Relaxed structures from a DFT study of the reaction O-H* + Sn(iPr)(NMe2)3 → O-Sn(iPr)(NMe2)2* + HNMe2 (first ligand exchange) on amorphous InGaZnO4 with 6.9 OH per nm²

They can include metastable forms, forms that only their symmetry keeps from distorting, and reference structures, such as a clean host or a free molecule. Many lattices were held, and may come from another functional. Learned potentials proposed many of the starting structures, and made any amorphous part.

A slab (7 C, 12 Ga, 32 H, 12 In, 2 N, 55 O, 1 Sn and 12 Zn atoms), relaxed in r2SCAN+rVV10 with the first 49 atoms held:
133
Lattice="10.829 0 0 0.3179 10.7511 0 0 0 30" pbc="T T F"
H 6.159 1.301 6.038
H 9.985 6.903 6
O 6.706 1.677 6.732
H 1.831 8.44 6.737
O 10.09 6.826 6.95
O 8.868 9.608 7.05
H 6.772 5.285 7.134
O 2.513 8.651 7.381
H 3.297 10.146 7.561
Zn 3.717 7.121 7.902
Zn 6.086 3.032 8.03
O 6.423 4.947 7.963
O 2.601 5.678 8.016
In 7.698 0.346 8.124
Zn 0.766 6.134 8.088
Ga 9.493 8.29 8.071
O 3.888 10.652 8.162
O 5.386 7.717 8.442
O 4.489 2.702 9.114
O 0.259 7.92 9.051
O 1.716 3.176 9.243
Zn 1.709 9.127 9.236
Ga 4.83 9.322 9.173
O 7.258 2.042 9.269
In 2.622 1.39 9.402
H 9.552 5.044 9.396
O 10.501 5.272 9.447
O 6.345 10.305 9.376
O 8.415 7.617 9.45
In 3.377 4.463 9.578
In 6.727 6.307 9.645
O 9.246 10.389 9.787
O 0.994 0.127 9.881
O 3.435 8.629 10.243
In 5.629 1.426 10.6
O 8.09 4.944 10.619
O 4.987 5.459 10.582
Ga 10.218 0.599 10.681
O 9.913 2.411 10.734
Zn 8.079 2.971 10.749
In 10.23 7.105 10.838
In 7.68 9.351 10.783
In 0.573 3.853 10.89
O 3.678 0.929 11.12
O 2.184 5.177 11.183
Zn 4.381 7.154 11.381
O 6.287 7.765 11.385
O 6.467 2.804 11.964
Zn 2.419 8.977 11.968
O 0.552 8.521 11.882
O 6.559 0.056 11.985
O 1.537 2.335 12.114
O 10.399 5.54 12.209
Zn 5.666 4.563 12.29
Ga 8.676 4.984 12.438
O 9.958 0.34 12.539
O 8.754 8.316 12.495
Ga 2.89 1.198 12.891
O 3.318 7.331 12.908
Ga 7.086 7.551 13.067
Ga 10.285 9.333 13.129
O 8.911 3.302 13.196
O 7.175 5.719 13.227
In 2.323 5.433 13.267
O 3.025 10.116 13.337
In 10.76 2.173 13.459
In 6.522 1.237 13.617
O 4.296 4.648 13.694
O 4.44 1.682 13.912
Zn 4.073 8.631 14.183
O 5.991 8.386 14.266
O 0.961 4.075 14.448
O 1.622 1.356 14.515
O 1.216 6.656 14.663
Ga 4.754 3.275 14.818
O 10.741 9.571 14.909
O 6.616 2.882 15.034
Ga 8.399 3.379 14.998
O 7.749 10.716 15.045
H 1.727 7.308 15.185
Zn 1.847 10.314 15.263
H 5.881 5.965 15.419
O 9.717 2.122 15.46
O 9.069 5.018 15.523
Ga 0.173 5.377 15.625
Ga 6.902 9.203 15.673
Zn 9.21 0.31 15.75
O 2.891 8.711 15.765
O 8.211 7.928 15.981
In 1.443 2.628 16.151
O 3.594 3.255 16.306
O 6.201 5.646 16.274
Zn 10.115 8.409 16.393
Ga 7.95 6.176 16.489
H 3.443 8.837 16.551
H 3.705 4.051 16.843
O 10.586 6.689 16.981
O 5.656 9.468 16.979
O 1.393 0.713 17.059
O 0.685 4.291 17.146
H 5.532 10.406 17.157
O 9.904 10.104 17.438
H 0.645 0.49 17.631
H 2.259 7.053 18.022
H 9.97 2.361 18.128
H 9.201 10.114 18.095
H 7.662 3.792 18.208
N 8.336 5.789 18.392
Sn 10.568 5.351 18.62
H 6.425 4.944 18.735
C 7.481 4.671 18.832
H 2.828 5.606 18.871
H 8.684 7.81 18.909
C 2.407 6.607 19.012
H 6.987 7.307 19.05
C 9.89 2.372 19.22
C 8.026 6.987 19.202
H 0.36 8.52 19.156
H 8.844 2.115 19.479
H 3.155 7.213 19.539
H 10.519 1.553 19.611
N 10.298 3.646 19.756
C 1.099 6.576 19.803
H 7.695 4.404 19.871
C 0.592 7.984 20.083
H 8.173 6.783 20.27
H 1.366 8.566 20.6
H 1.253 6.036 20.744
H 10.527 7.993 20.713
C 10.067 3.745 21.176
H 9.012 3.564 21.461
H 10.342 4.736 21.552
H 10.67 3.006 21.73

A slab (7 C, 12 Ga, 32 H, 12 In, 2 N, 55 O, 1 Sn and 12 Zn atoms), relaxed in r2SCAN+rVV10 with the first 49 atoms held:
133
Lattice="10.829 0 0 0.3179 10.7511 0 0 0 30" pbc="T T F"
H 6.159 1.301 6.038
H 9.985 6.903 6
O 6.706 1.677 6.732
H 1.831 8.44 6.737
O 10.09 6.826 6.95
O 8.868 9.608 7.05
H 6.772 5.285 7.134
O 2.513 8.651 7.381
H 3.297 10.146 7.561
Zn 3.717 7.121 7.902
Zn 6.086 3.032 8.03
O 6.423 4.947 7.963
O 2.601 5.678 8.016
In 7.698 0.346 8.124
Zn 0.766 6.134 8.088
Ga 9.493 8.29 8.071
O 3.888 10.652 8.162
O 5.386 7.717 8.442
O 4.489 2.702 9.114
O 0.259 7.92 9.051
O 1.716 3.176 9.243
Zn 1.709 9.127 9.236
Ga 4.83 9.322 9.173
O 7.258 2.042 9.269
In 2.622 1.39 9.402
H 9.552 5.044 9.396
O 10.501 5.272 9.447
O 6.345 10.305 9.376
O 8.415 7.617 9.45
In 3.377 4.463 9.578
In 6.727 6.307 9.645
O 9.246 10.389 9.787
O 0.994 0.127 9.881
O 3.435 8.629 10.243
In 5.629 1.426 10.6
O 8.09 4.944 10.619
O 4.987 5.459 10.582
Ga 10.218 0.599 10.681
O 9.913 2.411 10.734
Zn 8.079 2.971 10.749
In 10.23 7.105 10.838
In 7.68 9.351 10.783
In 0.573 3.853 10.89
O 3.678 0.929 11.12
O 2.184 5.177 11.183
Zn 4.381 7.154 11.381
O 6.287 7.765 11.385
O 6.467 2.804 11.964
Zn 2.419 8.977 11.968
O 0.553 8.521 11.882
O 6.559 0.056 11.985
O 1.538 2.336 12.113
O 10.398 5.54 12.21
Zn 5.665 4.562 12.29
Ga 8.675 4.983 12.438
O 9.958 0.34 12.539
O 8.754 8.315 12.495
Ga 2.89 1.198 12.892
O 3.318 7.33 12.908
Ga 7.086 7.55 13.065
Ga 10.285 9.333 13.128
O 8.91 3.301 13.196
O 7.175 5.719 13.227
In 2.323 5.432 13.267
O 3.026 10.115 13.338
In 10.761 2.174 13.458
In 6.524 1.238 13.616
O 4.295 4.647 13.695
O 4.441 1.681 13.911
Zn 4.075 8.629 14.184
O 5.994 8.385 14.267
O 0.958 4.075 14.447
O 1.621 1.354 14.513
O 1.219 6.656 14.666
Ga 4.753 3.273 14.819
O 10.742 9.568 14.908
O 6.617 2.882 15.035
Ga 8.4 3.379 14.999
O 7.751 10.717 15.045
H 1.731 7.307 15.187
Zn 1.853 10.313 15.264
H 5.88 5.956 15.401
O 9.72 2.123 15.461
O 9.067 5.019 15.523
Ga 0.173 5.378 15.626
Zn 9.214 0.307 15.744
Ga 6.901 9.206 15.674
O 2.893 8.708 15.766
O 8.209 7.932 15.993
In 1.433 2.624 16.152
O 3.588 3.254 16.304
O 6.194 5.646 16.262
Zn 10.117 8.407 16.397
Ga 7.941 6.176 16.483
H 3.448 8.837 16.55
H 3.693 4.055 16.835
O 10.586 6.687 16.984
O 5.648 9.472 16.972
O 1.393 0.709 17.059
O 0.683 4.289 17.147
H 5.525 10.411 17.152
O 9.917 10.107 17.434
H 0.636 0.478 17.617
H 9.949 2.363 18.103
H 2.277 7.009 18.057
H 9.223 10.123 18.101
H 7.637 3.788 18.165
N 8.323 5.778 18.383
Sn 10.554 5.343 18.619
H 6.41 4.935 18.727
C 7.466 4.655 18.809
H 2.805 5.561 18.931
H 8.663 7.795 18.919
C 2.397 6.57 19.054
H 6.971 7.28 19.067
H 0.372 8.511 19.125
C 9.862 2.366 19.194
C 8.013 6.965 19.207
H 8.811 2.115 19.442
H 10.482 1.54 19.582
H 3.143 7.169 19.591
N 10.275 3.632 19.745
H 7.688 4.365 19.84
C 1.072 6.568 19.817
C 0.58 7.988 20.064
H 8.168 6.75 20.273
H 1.352 8.568 20.586
H 10.503 8.02 20.678
H 1.199 6.042 20.769
C 10.034 3.718 21.164
H 8.974 3.549 21.438
H 10.321 4.699 21.556
H 10.621 2.963 21.713

A slab (7 C, 12 Ga, 32 H, 12 In, 2 N, 55 O, 1 Sn and 12 Zn atoms), relaxed in r2SCAN+rVV10 with the first 49 atoms held:
133
Lattice="10.829 0 0 0.3179 10.7511 0 0 0 30" pbc="T T F"
H 6.159 1.301 6.038
H 9.985 6.903 6
O 6.706 1.677 6.732
H 1.831 8.44 6.737
O 10.09 6.826 6.95
O 8.868 9.608 7.05
H 6.772 5.285 7.134
O 2.513 8.651 7.381
H 3.297 10.146 7.561
Zn 3.717 7.121 7.902
Zn 6.086 3.032 8.03
O 6.423 4.947 7.963
O 2.601 5.678 8.016
In 7.698 0.346 8.124
Zn 0.766 6.134 8.088
Ga 9.493 8.29 8.071
O 3.888 10.652 8.162
O 5.386 7.717 8.442
O 4.489 2.702 9.114
O 0.259 7.92 9.051
O 1.716 3.176 9.243
Zn 1.709 9.127 9.236
Ga 4.83 9.322 9.173
O 7.258 2.042 9.269
In 2.622 1.39 9.402
H 9.552 5.044 9.396
O 10.501 5.272 9.447
O 6.345 10.305 9.376
O 8.415 7.617 9.45
In 3.377 4.463 9.578
In 6.727 6.307 9.645
O 9.246 10.389 9.787
O 0.994 0.127 9.881
O 3.435 8.629 10.243
In 5.629 1.426 10.6
O 8.09 4.944 10.619
O 4.987 5.459 10.582
Ga 10.218 0.599 10.681
O 9.913 2.411 10.734
Zn 8.079 2.971 10.749
In 10.23 7.105 10.838
In 7.68 9.351 10.783
In 0.573 3.853 10.89
O 3.678 0.929 11.12
O 2.184 5.177 11.183
Zn 4.381 7.154 11.381
O 6.287 7.765 11.385
O 6.467 2.804 11.964
Zn 2.419 8.977 11.968
O 0.553 8.52 11.883
O 6.56 0.057 11.983
O 1.538 2.338 12.116
O 10.398 5.54 12.21
Zn 5.665 4.562 12.29
Ga 8.675 4.983 12.438
O 9.962 0.339 12.54
O 8.755 8.315 12.495
Ga 2.891 1.198 12.892
O 3.318 7.331 12.908
Ga 7.087 7.551 13.066
Ga 10.286 9.332 13.131
O 8.911 3.303 13.199
O 7.176 5.719 13.229
In 2.322 5.434 13.268
O 3.022 10.116 13.338
In 10.763 2.174 13.462
In 6.526 1.239 13.614
O 4.295 4.647 13.695
O 4.443 1.68 13.91
Zn 4.074 8.631 14.183
O 5.991 8.391 14.261
O 1.626 1.358 14.519
O 0.959 4.077 14.452
O 1.217 6.658 14.667
Ga 4.755 3.272 14.817
O 10.743 9.567 14.912
O 6.618 2.881 15.035
Ga 8.401 3.379 15.002
O 7.755 10.717 15.038
H 1.731 7.309 15.188
Zn 1.851 10.316 15.266
H 5.885 5.938 15.384
O 9.722 2.122 15.46
O 9.068 5.01 15.544
Ga 0.177 5.379 15.63
Zn 9.216 0.308 15.743
Ga 6.903 9.209 15.667
O 2.894 8.712 15.765
O 8.209 7.93 15.974
In 1.444 2.63 16.157
O 3.599 3.245 16.307
O 6.191 5.644 16.253
Zn 10.112 8.408 16.402
Ga 7.934 6.18 16.484
H 3.448 8.839 16.549
H 3.716 4.032 16.854
O 10.576 6.682 16.985
O 5.658 9.48 16.972
O 1.388 0.713 17.061
H 5.532 10.42 17.143
O 0.713 4.306 17.155
O 9.889 10.104 17.437
H 0.639 0.489 17.63
H 9.881 2.376 18.008
H 9.171 10.123 18.079
H 7.539 3.855 18.22
N 8.305 5.819 18.392
H 1.774 7.812 18.478
Sn 10.522 5.337 18.61
H 6.37 5.056 18.789
C 7.415 4.737 18.853
H 8.751 7.824 18.896
C 9.789 2.352 19.099
H 7.035 7.4 19.06
C 8.059 7.032 19.199
H 0.342 8.523 19.21
H 8.735 2.101 19.336
C 1.221 7.907 19.417
H 10.4 1.51 19.468
H 2.748 5.586 19.474
N 10.207 3.599 19.684
H 7.649 4.454 19.884
C 0.867 6.543 19.996
H 1.855 8.461 20.121
H 8.21 6.824 20.266
C 2.116 5.74 20.356
H 1.878 4.756 20.768
H 0.252 6.676 20.895
C 9.991 3.635 21.108
H 2.718 6.284 21.094
H 8.935 3.464 21.395
H 10.294 4.597 21.532
H 10.58 2.854 21.619

A slab (7 C, 12 Ga, 32 H, 12 In, 2 N, 55 O, 1 Sn and 12 Zn atoms), relaxed in r2SCAN+rVV10 with the first 49 atoms held:
133
Lattice="10.829 0 0 0.3179 10.7511 0 0 0 30" pbc="T T F"
H 6.159 1.301 6.038
H 9.985 6.903 6
O 6.706 1.677 6.732
H 1.832 8.44 6.737
O 10.09 6.826 6.95
O 8.868 9.608 7.05
H 6.772 5.285 7.134
O 2.513 8.651 7.381
H 3.297 10.146 7.561
Zn 3.717 7.121 7.902
Zn 6.086 3.032 8.03
O 6.423 4.947 7.963
O 2.601 5.678 8.016
In 7.698 0.346 8.124
Zn 0.766 6.134 8.088
Ga 9.493 8.29 8.071
O 3.888 10.652 8.162
O 5.386 7.717 8.442
O 4.489 2.702 9.114
O 0.259 7.92 9.051
O 1.716 3.176 9.243
Zn 1.709 9.127 9.236
Ga 4.83 9.322 9.173
O 7.258 2.042 9.269
In 2.622 1.39 9.402
H 9.552 5.044 9.396
O 10.501 5.272 9.447
O 8.415 7.617 9.45
O 6.345 10.305 9.376
In 3.377 4.463 9.578
In 6.727 6.307 9.645
O 9.246 10.39 9.787
O 0.994 0.127 9.881
O 3.435 8.628 10.243
In 5.629 1.426 10.6
O 8.09 4.944 10.619
O 4.987 5.459 10.582
Ga 10.218 0.599 10.681
O 9.913 2.411 10.734
Zn 8.079 2.971 10.749
In 10.23 7.105 10.838
In 7.68 9.351 10.783
In 0.573 3.853 10.89
O 3.678 0.929 11.12
O 2.184 5.177 11.183
Zn 4.381 7.154 11.381
O 6.286 7.765 11.385
O 6.467 2.804 11.964
Zn 2.419 8.978 11.968
O 0.553 8.519 11.883
O 6.56 0.057 11.983
O 1.539 2.338 12.115
O 10.398 5.54 12.209
Zn 5.665 4.563 12.291
Ga 8.675 4.982 12.438
O 9.961 0.339 12.54
O 8.755 8.315 12.494
Ga 2.891 1.199 12.892
O 3.318 7.331 12.908
Ga 7.088 7.55 13.066
Ga 10.286 9.332 13.13
O 8.91 3.302 13.199
O 7.176 5.718 13.23
In 2.321 5.434 13.268
O 3.022 10.116 13.338
In 10.763 2.175 13.461
In 6.528 1.239 13.614
O 4.295 4.646 13.697
O 4.443 1.679 13.91
Zn 4.075 8.633 14.181
O 5.991 8.39 14.26
O 0.958 4.075 14.449
O 1.626 1.358 14.518
O 1.217 6.657 14.666
Ga 4.753 3.271 14.819
O 10.745 9.566 14.91
O 6.616 2.879 15.037
Ga 8.4 3.375 15.003
O 7.759 10.717 15.035
H 1.732 7.307 15.187
Zn 1.85 10.314 15.261
H 5.874 5.945 15.395
O 9.723 2.12 15.46
O 9.067 5.005 15.549
Ga 0.178 5.376 15.63
Zn 9.219 0.306 15.747
Ga 6.91 9.206 15.662
O 2.895 8.712 15.763
O 8.214 7.922 15.957
In 1.439 2.626 16.159
O 3.596 3.242 16.308
O 6.186 5.644 16.26
Zn 10.115 8.403 16.395
Ga 7.931 6.178 16.48
H 3.442 8.835 16.553
H 3.71 4.032 16.853
O 10.584 6.682 16.983
O 5.683 9.47 16.984
O 1.382 0.709 17.059
H 5.545 10.41 17.148
O 0.712 4.304 17.155
O 9.88 10.095 17.437
H 0.636 0.485 17.634
H 9.878 2.384 18.007
H 9.152 10.107 18.067
H 7.543 3.863 18.243
N 8.308 5.83 18.391
H 1.765 7.827 18.465
Sn 10.524 5.342 18.61
H 6.372 5.072 18.793
C 7.417 4.754 18.864
H 8.761 7.837 18.878
H 7.042 7.424 19.035
C 9.798 2.355 19.098
C 8.063 7.052 19.185
H 0.342 8.522 19.23
H 8.749 2.094 19.347
H 2.76 5.592 19.394
C 1.229 7.909 19.415
H 10.421 1.518 19.459
N 10.209 3.605 19.683
H 7.648 4.485 19.9
C 0.894 6.536 19.984
H 1.872 8.459 20.114
C 2.155 5.733 20.297
H 8.207 6.855 20.255
H 1.932 4.743 20.703
H 0.304 6.654 20.901
H 2.779 6.269 21.023
C 10.016 3.634 21.11
H 8.965 3.457 21.412
H 10.32 4.598 21.532
H 10.618 2.856 21.609

A slab (7 C, 12 Ga, 32 H, 12 In, 2 N, 55 O, 1 Sn and 12 Zn atoms), relaxed in r2SCAN+rVV10 with the first 49 atoms held:
133
Lattice="10.829 0 0 0.3179 10.7511 0 0 0 30" pbc="T T F"
H 6.159 1.301 6.038
H 9.985 6.903 6
O 6.706 1.677 6.732
H 1.831 8.44 6.737
O 10.09 6.826 6.95
O 8.868 9.608 7.05
H 6.772 5.285 7.134
O 2.513 8.651 7.381
H 3.297 10.146 7.561
Zn 3.717 7.121 7.902
Zn 6.086 3.032 8.03
O 6.423 4.947 7.963
O 2.601 5.678 8.016
In 7.698 0.346 8.124
Zn 0.766 6.134 8.088
Ga 9.493 8.29 8.071
O 3.888 10.652 8.162
O 5.386 7.717 8.442
O 4.489 2.702 9.114
O 0.259 7.92 9.051
O 1.716 3.176 9.243
Zn 1.709 9.127 9.236
Ga 4.83 9.322 9.173
O 7.258 2.042 9.269
In 2.622 1.39 9.402
H 9.552 5.044 9.396
O 10.501 5.272 9.447
O 6.345 10.305 9.376
O 8.415 7.617 9.45
In 3.377 4.463 9.578
In 6.727 6.307 9.645
O 9.246 10.389 9.787
O 0.994 0.127 9.881
O 3.435 8.629 10.243
In 5.629 1.426 10.6
O 8.09 4.944 10.619
O 4.987 5.459 10.582
Ga 10.218 0.599 10.681
O 9.913 2.411 10.734
Zn 8.079 2.971 10.749
In 10.23 7.105 10.838
In 7.68 9.351 10.783
In 0.573 3.853 10.89
O 3.678 0.929 11.12
O 2.184 5.177 11.183
Zn 4.381 7.154 11.381
O 6.287 7.765 11.385
O 6.467 2.804 11.964
Zn 2.419 8.977 11.968
O 0.568 8.505 11.883
O 6.611 0.085 11.972
O 1.527 2.369 12.138
O 10.378 5.509 12.217
Zn 5.671 4.574 12.291
O 9.967 0.364 12.541
Ga 8.664 4.91 12.498
O 8.78 8.31 12.48
Ga 2.901 1.191 12.865
O 3.343 7.324 12.928
Ga 7.117 7.531 13.057
Ga 10.295 9.354 13.098
O 7.164 5.708 13.23
In 2.313 5.426 13.269
O 3.056 10.098 13.325
O 8.872 3.295 13.405
In 10.749 2.233 13.505
In 6.672 1.323 13.575
O 4.223 4.529 13.606
O 4.505 1.554 13.845
Zn 4.17 8.651 14.138
O 6.085 8.448 14.247
O 1.66 1.35 14.466
O 0.998 4.09 14.548
Ga 4.698 3.155 14.715
O 1.354 6.634 14.792
O 10.872 9.615 14.844
O 7.577 0.029 14.982
O 6.575 2.982 14.977
H 1.898 7.313 15.244
Zn 1.976 10.31 15.194
Ga 8.395 3.371 15.349
O 9.847 2.144 15.559
H 6.011 5.599 15.59
H 4.391 6.288 15.569
Ga 7.031 9.274 15.626
Zn 9.352 0.316 15.707
O 9.152 5.051 15.674
Ga 0.273 5.396 15.76
O 2.998 8.713 15.754
O 8.372 8.066 15.978
In 1.591 2.577 16.122
C 5.256 6.09 16.215
O 3.695 3.094 16.285
Zn 10.397 8.507 16.355
H 3.543 8.862 16.541
H 5.646 7.055 16.564
H 3.995 3.929 16.79
Ga 8.697 6.465 16.83
O 5.775 9.595 16.92
H 5.451 10.501 16.864
O 10.549 6.754 17.036
O 1.55 0.694 17.069
H 7.541 1.001 17.23
H 6.022 1.888 17.202
O 1.074 4.326 17.188
N 4.843 5.238 17.341
O 10.148 10.177 17.424
H 0.739 0.432 17.534
N 7.727 3.098 17.543
H 3.023 6.263 17.572
C 6.993 1.824 17.697
H 9.636 2.296 17.953
H 0.708 4.449 18.068
H 9.456 10.07 18.085
C 3.895 5.991 18.178
O 7.753 6.119 18.323
C 8.951 3.04 18.371
H 9.44 4.017 18.366
Sn 6.515 4.622 18.424
H 4.329 6.921 18.578
H 6.85 1.568 18.757
H 3.537 5.375 19.008
H 8.732 2.763 19.412
H 3.993 3.196 19.705
H 5.238 2.089 20.274
C 5.82 4.182 20.437
C 4.78 3.065 20.454
H 5.329 5.133 20.681
H 7.437 2.983 21.266
H 4.297 3.017 21.438
C 6.946 3.945 21.437
H 7.708 4.728 21.4
H 6.541 3.92 22.456
